DFT results

Within r²SCAN, V_Al (q = 0) (next to 3 As and 1 Sb) in AlGa2As2Sb (space group Pm) (calculated in a cell of 24 atoms) is found to have an average outward movement of the atoms coordinating the defect site of -0.182 Å and a maximum host-atom displacement of 0.492 Å.

Within r2SCAN+D3(BJ), a 2D sheet of cadmium(II) chloride (CdCl2) (space group R-3m) (layer count 2) is found to have an ionization potential of 8.35 eV.

Within SG4, a Hg4MgSTe4(100) slab (space group I-4m2) (9.1 Å thin film) is found to have an ionization potential of 5.02 eV.

Within r²SCAN, an Ir4RuY5(101) slab (space group P4/mmm) (13.3 Å thin film) is found to have a calculated E_gap of 0.00 eV.

AgRb2AsS4 (space group P-1) was studied in HSE06, where its calculated largest eigenvalue gap in the neighborhood of the Fermi level equals 2.710 eV and its calculated HOMO-LUMO gap equals 2.710 eV.

Within PBEsol, Hf substituting for W in WFePt2 (space group P4/mmm) (1 in 8) is found to have an energy of substitution of -1.40 eV.

Within PBEsol, tripotassium hydrogen diselenate (K3HSe2O8) (space group C2/m) is found to have a formation energy of -1.33 eV atom⁻¹.

Cu_Sn in chalcopyrite zinc tin antimonide (sublattice concentration 1/8) was studied in SevenNet-0 (machine-learned potential), where its energy of substitution equals 0.93 eV.